Simulation summary

Task: estimate the r2SCAN result for the (1 1 3) surface of Cu₂HgGeTe₂S₂ (Fmm2) (terminated by Ge over CuS).
Answer: work function Φ 4.4 eV

Q: What does r2SCAN give for the (0 0 1) surface of Pt₂NiGe (Fmmm) (terminated by Ge over 2 Pt)?
A: The work function Φ is 4.9 eV.